DFT results

When the W interstitial in alpha-aluminum oxide (μ_tot(q = -1) = 1 μB, μ_tot(q = -2) = 0 μB) is calculated with DFT (r2SCAN) (remark: one charge is never the lowest (negative U)), the generalised configuration coordinate offset ΔQ between the -1 and -2 charge states is 1.34 amu^½ Å and the maximum ionic displacement between the -1 and -2 charge states is 0.09 Å.
We ran DD-r2SCAN on Ta on Ga's site in zinc-blende GaP [F-43m] (net spin 2 μB at charge 0 and 1 μB at charge -1) (remark: the spin is unsure) and found that its generalised configuration coordinate offset ΔQ between the 0 and -1 charge states is 0.95 amu^½ Å and its maximum ionic displacement between the 0 and -1 charge states is 0.05 Å.
When Cr on Si's site in 3C-SiC [F-43m] (net spin 1 μB at charge +1 and 2 μB at charge 0) is calculated with hybrid DFT (HSE06), the generalised configuration coordinate offset ΔQ between the +1 and 0 charge states is 0.58 amu^½ Å and the maximum ionic displacement between the +1 and 0 charge states is 0.06 Å.
When W replacing Hf in orthorhombic HfO2 (hafnia) [Pca2_1] (μ_tot(q = -1) = 3 μB, μ_tot(q = -2) = 2 μB) is calculated with DFT (r2SCAN) (remark: one charge is never the lowest (negative U)), the generalised configuration coordinate offset ΔQ between the -1 and -2 charge states is 5.15 amu^½ Å and the maximum ionic displacement between the -1 and -2 charge states is 0.37 Å.
When Cd replacing Ti in tetragonal STO [I4/mcm] (μ_tot(q = -1) = 1 μB, μ_tot(q = -2) = 0 μB) is calculated with HISS (remark: one charge is never the lowest (negative U); depends on the cell's size; may include a distortion of the host itself), the generalised configuration coordinate offset ΔQ between the -1 and -2 charge states is 4.60 amu^½ Å and the maximum ionic displacement between the -1 and -2 charge states is 0.32 Å.
We ran DFT (r2SCAN) on C replacing N complexed with a missing Al atom in AlN (aluminum nitride) (net magnetization 1 μB (q = +1), 0 μB (q = 0), metastable geometry for q = +1) (remark: it has rearranged away from the named sites; one charge is never the lowest (negative U); the same atoms are lower as another defect) and found that its generalised configuration coordinate offset ΔQ between the +1 and 0 charge states is 1.66 amu^½ Å and its maximum ionic displacement between the +1 and 0 charge states is 0.17 Å.
When C on N's site in BN [F-43m] (net spin 0 μB at charge +1 and 1 μB at charge 0) is calculated with DD-r2SCAN, the generalised configuration coordinate offset ΔQ between the +1 and 0 charge states is 0.95 amu^½ Å and the maximum ionic displacement between the +1 and 0 charge states is 0.20 Å.
We ran HISS on Sc replacing Hf complexed with a missing O atom in HfZrO4 (HZO) [Pc] (O site, 2 Hf + 2 Zr neighbours at a mean 2.19 Å, net moment 1 μB at charge 0 and 0 μB at charge -1, metastable form at charge 0) and found that its generalised configuration coordinate offset ΔQ between the 0 and -1 charge states is 2.41 amu^½ Å and its maximum ionic displacement between the 0 and -1 charge states is 0.11 Å.
When Sr on Zr's site in monoclinic ZrO2 [P21/c] (net spin 2 μB at charge +2 and 1 μB at charge +1, in a metastable form at charge +1) is calculated with DFT (r2SCAN) (remark: the same atoms are lower as another defect; one charge would lose its carrier to a band), the generalised configuration coordinate offset ΔQ between the +2 and +1 charge states is 1.18 amu^½ Å and the maximum ionic displacement between the +2 and +1 charge states is 0.06 Å.
We ran DFT (r2SCAN) on C on O's site next to interstitial H in β-Ga2O3 [C2/m] (on the O site with 3 Ga neighbours at a mean 1.91 Å, net spin 1 μB at charge 0 and 0 μB at charge -1) (remark: one charge is never the lowest (negative U)) and found that its generalised configuration coordinate offset ΔQ between the 0 and -1 charge states is 2.14 amu^½ Å and its maximum ionic displacement between the 0 and -1 charge states is 0.13 Å.
When B replacing Si complexed with the Cu interstitial in alpha-quartz silica [P3_221] (net magnetization 1 μB (q = -1), 0 μB (q = -2), metastable geometry for q = -1) is calculated with DD-r2SCAN (remark: it has rearranged away from the named sites; one charge is never the lowest (negative U)), the generalised configuration coordinate offset ΔQ between the -1 and -2 charge states is 5.04 amu^½ Å and the maximum ionic displacement between the -1 and -2 charge states is 0.39 Å.
We ran HISS on N on O's site next to Zn on Ga's site in InGaZnO4 [P2/m] (with its cations ordered, on the O site with 2 Ga + 2 Zn neighbours at a mean 2.03 Å, net spin 1 μB at charge -1 and 0 μB at charge -2) (remark: the pair isn't bound at some charges) and found that its generalised configuration coordinate offset ΔQ between the -1 and -2 charge states is 5.09 amu^½ Å and its maximum ionic displacement between the -1 and -2 charge states is 0.35 Å.
When a substitutional Ga atom complexed with a substitutional Sn atom in Si (silicon) (μ_tot(q = +1) = 0 μB, μ_tot(q = 0) = 1 μB) is calculated with hybrid DFT (HSE06) (remark: one charge would lose its carrier to a band), the generalised configuration coordinate offset ΔQ between the +1 and 0 charge states is 1.19 amu^½ Å and the maximum ionic displacement between the +1 and 0 charge states is 0.07 Å.
We ran DD-r2SCAN on Mg on In's site next to a vacancy of In in bixbyite In2O3 [Ia-3] (on the In site with 6 O neighbours at a mean 2.18 Å and the In site with 6 O neighbours at a mean 2.19 Å, net spin 3 μB at charge +1 and 2 μB at charge 0) (remark: the same atoms are lower as another defect) and found that its generalised configuration coordinate offset ΔQ between the +1 and 0 charge states is 3.06 amu^½ Å and its maximum ionic displacement between the +1 and 0 charge states is 0.17 Å.
When Be replacing Ga complexed with a missing Ga atom in GaN (gallium nitride) (net magnetization 3 μB (q = -1), 2 μB (q = -2), metastable geometry for q = -2) is calculated with hybrid DFT (HSE06) (remark: the spin is unsure), the generalised configuration coordinate offset ΔQ between the -1 and -2 charge states is 1.70 amu^½ Å and the maximum ionic displacement between the -1 and -2 charge states is 0.13 Å.
We ran hybrid DFT (HSE06) on Sn on C's site next to a vacancy of C in C [Fd-3m] (net spin 1 μB at charge -1 and 0 μB at charge -2) and found that its generalised configuration coordinate offset ΔQ between the -1 and -2 charge states is 0.18 amu^½ Å and its maximum ionic displacement between the -1 and -2 charge states is 0.01 Å.
We ran DD-r2SCAN on Mg replacing Ge in alpha-quartz germania (net magnetization 4 μB (q = +2), 3 μB (q = +1), metastable geometry for q = +1) (remark: it has rearranged away from the named sites; the same atoms are lower as another defect; the spin is unsure) and found that its generalised configuration coordinate offset ΔQ between the +2 and +1 charge states is 3.17 amu^½ Å and its maximum ionic displacement between the +2 and +1 charge states is 0.25 Å.
We ran DD-r2SCAN on P replacing Si complexed with the O interstitial in β-silicon nitride [P6_3/m] (net magnetization 0 μB (q = +1), 1 μB (q = 0), metastable geometry for q = 0) (remark: the pair isn't bound at some charges) and found that its generalised configuration coordinate offset ΔQ between the +1 and 0 charge states is 2.01 amu^½ Å and its maximum ionic displacement between the +1 and 0 charge states is 0.23 Å.